Compound & Symmetry & Case & Functional & Result \\
\hline
TiRuRhMg & F-43m & - & revTPSS & N(E) within ~0.2 eV of EF 0.625 states/eV per atom; mean Fermi speed 4.763 10⁵ m/s \\
HfSnSe2Te2 & P-3m1 & -3.6% uniaxial strain along [0001], other dimensions held & rVV10 & N(E) within ~0.2 eV of EF 0.206 states/eV per atom; E_strained − E_unstrained 5.259 meV/atom; longitudinal stress in uniaxial tension (+) or compression (−) -1.656 GPa \\
BaCu2BP & I4mm & - & DFT-PBEsol & N(E) within ~0.2 eV of EF 0.435 states/eV per atom; Drude plasma energy ħω_p averaged over directions 4.187 eV; basal-plane Drude plasma energy ħω_p 4.762 eV; intraband plasma energy for polarisation parallel to the c axis 2.691 eV; bulk resistivity × MFP, directional mean 15.25 10⁻¹⁶ Ω m²; basal-plane ρλ 11.98 10⁻¹⁶ Ω m² \\
AuB & P-3m1 & on the lattice of PtB & DFT-PBEsol & N(E) within ~0.2 eV of EF 0.445 states/eV per atom; mean Fermi speed 6.503 10⁵ m/s \\
Sn5Pb2Si3 & R3m & on the lattice of Sn5Ge2Si3 & DFT-r2SCAN & N(E) within ~0.2 eV of EF 0.153 states/eV per atom \\
Ti2WB6 & R-3m & - & AM05 & N(E) within ~0.2 eV of EF 0.251 states/eV per atom \\
YPd & Cmcm & +2.4% uniaxial strain along [010] & DFT-PBEsol & N(E) within ~0.2 eV of EF 0.692 states/eV per atom; mean Fermi speed 4.728 10⁵ m/s; longitudinal stress in uniaxial tension (+) or compression (−) 1.950 GPa \\
Ta4Nb3 & P6/mmm & -3.6% biaxial strain in the (0001) plane & DFT-HSE06 & N(E) within ~0.2 eV of EF 0.646 states/eV per atom; E_strained − E_unstrained 47.79 meV/atom; ⟨σ∥⟩ (tension positive) -13.07 GPa \\
C15 Laves phase TaV2 & - & +1.6% biaxial strain in the (111) plane & DFT-PBEsol & N(E) within ~0.2 eV of EF 1.437 states/eV per atom; E_strained − E_unstrained 3.612 meV/atom; ⟨σ∥⟩ (tension positive) 3.013 GPa \\
W3Mo3SnGe & R3 & - & r2SCAN+SOC & N(E) within ~0.2 eV of EF 0.471 states/eV per atom \\
Ti6Al2P & P-62m & - & DFT (LDA) & N(E) within ~0.2 eV of EF 0.849 states/eV per atom \\
NbCo2Cu & Fm-3m & on the lattice of NbCo2Al & DFT-r2SCAN & N(E) within ~0.2 eV of EF 1.184 states/eV per atom; mean Fermi speed 2.375 10⁵ m/s; spin polarization near the Fermi level -38.13 %; largest atomic spin magnetic moment 1.353 Bohr magnetons \\
Pd3In & Pm-3m & +0.8% uniaxial strain along [110] & HSEsol & N(E) within ~0.2 eV of EF 0.504 states/eV per atom; mean Fermi speed 5.195 10⁵ m/s; E_strained − E_unstrained 0.377 meV/atom; longitudinal stress in uniaxial tension (+) or compression (−) 0.666 GPa \\
Ca2Zn3Al & Cm & - & DFT-PBEsol & N(E) within ~0.2 eV of EF 0.468 states/eV per atom; Voigt–Reuss–Hill shear modulus 32.12 GPa; E_VRH 80.01 GPa; Drude plasma energy ħω_p averaged over directions 4.200 eV; bulk resistivity × MFP, directional mean 17.54 10⁻¹⁶ Ω m²; ν (Hill average) 0.246 \\
Ca3AuN & Pm-3m & - & optB86b-vdW & N(E) within ~0.2 eV of EF 0.516 states/eV per atom \\
V2Re & P-3m1 & - & DFT-HSE06 & N(E) within ~0.2 eV of EF 0.513 states/eV per atom; mean Fermi speed 5.489 10⁵ m/s \\